DFT results

Task: estimate the r²SCAN result for the (101) surface plane of RhCoGeO5 [P21/c, monoclinic] (spin-restricted).
Answer: surface energy 1.98 J/m²

Q: What does r²SCAN+rVV10 give for the (1-10) surface plane of YLa31CTe23 [P1, triclinic]?
A: The surface energy is 0.90 J/m².

Task: estimate the r²SCAN+rVV10 result for the (11-20) surface plane of ThLa2 [P6/mmm, hexagonal].
Answer: surface energy 1.01 J/m²

Q: What does r²SCAN give for the (110) surface plane of omeiite (OsAs2) [Pnnm, orthorhombic]?
A: The surface energy is 1.67 J/m².

Q: What does r²SCAN+rVV10 give for the (0001) surface plane of V2SnI6 [P-31m, trigonal] (remark: may be polar)?
A: The surface energy is 0.35 J/m².

Task: estimate the r²SCAN+rVV10 result for the (105) surface plane of CdPbI4 [I41/a, tetragonal] (remark: perhaps lowered by a distortion).
Answer: surface energy 0.23 J/m²

Q: What does r²SCAN give for the (0001) surface plane of ScTlS2 [P63/mmc, hexagonal] (remark: may be polar)?
A: The surface energy is 0.80 J/m².

Q: What does r²SCAN+rVV10 give for the (001) surface of Hg2Cd2Te3Se [Pmm2] (remark: may be polar)?
A: The surface energy is 0.65 J/m².

Task: estimate the r²SCAN result for the (001) surface plane of Sc4KS6 [P2/m, monoclinic].
Answer: surface energy 0.25 J/m²

Task: estimate the GGA-PBEsol result for the (110) surface plane of ZnReHf2 [Fm-3m, cubic].
Answer: surface energy 2.12 J/m²

Q: What does r²SCAN+rVV10 give for the (111) surface plane of Ba5K2F12 [P1, triclinic]?
A: The surface energy is 0.39 J/m².

Task: estimate the r²SCAN result for the (10-1) surface of PbO [C2/c].
Answer: surface energy 0.22 J/m²